{"formula": "bare Cu(111) surface", "case": "reaction C2H3O2* + H2 → AcOH + H* at a full inhibitor layer of acetic acid (bound by AcOH → C2H3O2* + ½ H2; 6.7 per nm²), cell footprint 1.48 nm²", "xc": "rev-vdW-DF2//r2SCAN+rVV10", "remark": "r2SCAN+rVV10 missed its lab check on layers' densities and losses; a higher saddle may lie on the way; other bonds change too", "activation barrier relative to the adsorbed state [eV]": 0.75, "apparent activation energy relative to the separated reactants [eV]": 0.73}